Compound & System & Method & Remark & Intrinsic coercive field from max. dE/dP along the path, forward switching [MV/cm] & Backward intrinsic coercive field (maximum-slope estimate from the switching path) [MV/cm] \\
\hline
La,Si-codoped polar orthorhombic (Pca2_1) Hf$_{0.5}$Zr$_{0.5}$O$_2$ with La on 6.25% and Si on 3.12% of the cation sites and compensating vacancies on 1.56% of the O sites & stress-free, one quasi-random Zr15Hf14La2SiO63 cell, uniform polarization reversal with the polar and spacer layers swapping roles & DFT-LDA & the same calculation in r2SCAN+rVV10 missed its lab check; includes an atom's hop to another site; real films switch at far lower fields & 13.0 & 25.1 \\